When RhIr3 in I4/mmm is calculated with r2SCAN, the smallest iridium–iridium separation d<sub>min</sub> is 2.71 Å and the nearest-neighbour bond length d(Rh–Ir) is 2.71 Å.

When monoclinic BaAg<sub>2</sub>MgF<sub>6</sub> in P2<sub>1</sub>/c is calculated with r2SCAN, the nearest-neighbour bond length d(Mg–F) is 1.95 Å, the nearest-neighbour bond length d(Ag–F) is 2.35 Å and the nearest-neighbour bond length d(Ba–F) is 2.52 Å.

When tetragonal Mn<sub>14</sub>FeCo in P4/mmm is calculated with r2SCAN, the nearest-neighbour bond length d(Mn–Co) is 2.62 Å, the nearest-neighbour bond length d(Mn–Fe) is 2.62 Å and the smallest manganese–manganese separation d<sub>min</sub> is 2.62 Å.

We ran r2SCAN on orthorhombic Ti<sub>2</sub>VB<sub>4</sub> in Immm and found that its smallest boron–boron separation d<sub>min</sub> is 1.73 Å, its nearest-neighbour bond length d(Ti–B) is 2.29 Å and its nearest-neighbour bond length d(V–B) is 2.35 Å.

When orthorhombic Rb<sub>2</sub>AgMnS<sub>4</sub> in Fddd is calculated with r2SCAN+rVV10, the nearest-neighbour bond length d(Mn–S) is 2.14 Å, the nearest-neighbour bond length d(Ag–S) is 2.48 Å and the nearest-neighbour bond length d(Rb–S) is 3.31 Å.

When NaVTeO6 in P-31c is calculated with r2SCAN, the nearest-neighbour bond length d(V–O) is 1.88 Å, the nearest-neighbour bond length d(Te–O) is 1.93 Å and the nearest-neighbour bond length d(Na–O) is 2.45 Å.

When CuHgF4 in I4/mcm is calculated with r2SCAN, the nearest-neighbour bond length d(Cu–F) is 1.89 Å and the nearest-neighbour bond length d(Hg–F) is 2.39 Å.

When Co3RuIr12 in P4/mmm is calculated with r2SCAN, the nearest-neighbour bond length d(Co–Ir) is 2.64 Å, the smallest iridium–iridium separation d<sub>min</sub> is 2.68 Å and the nearest-neighbour bond length d(Ru–Ir) is 2.68 Å.

We ran r2SCAN on rhombohedral Cs<sub>3</sub>Rb<sub>3</sub>MgF<sub>8</sub> in R-3m and found that its nearest-neighbour bond length d(Mg–F) is 2.06 Å, its nearest-neighbour bond length d(Rb–F) is 2.74 Å and its nearest-neighbour bond length d(Cs–F) is 2.90 Å.

We ran r2SCAN on Th2RuB10 in Pbam and found that its smallest boron–boron separation d<sub>min</sub> is 1.67 Å, its nearest-neighbour bond length d(Ru–B) is 2.23 Å and its nearest-neighbour bond length d(Th–B) is 2.95 Å.

When monoclinic HfZrTiNi<sub>3</sub>PdAs<sub>4</sub> in Pm is calculated with r2SCAN, the nearest-neighbour bond length d(Ni–As) is 2.34 Å, the nearest-neighbour bond length d(Pd–As) is 2.51 Å, the nearest-neighbour bond length d(Ti–As) is 2.51 Å, the nearest-neighbour bond length d(Hf–As) is 2.72 Å and the nearest-neighbour bond length d(Zr–As) is 2.76 Å.

When tetragonal RhPd<sub>2</sub>In<sub>4</sub> in I4/mmm is calculated with r2SCAN, the nearest-neighbour bond length d(Pd–In) is 2.79 Å and the nearest-neighbour bond length d(Rh–In) is 2.79 Å.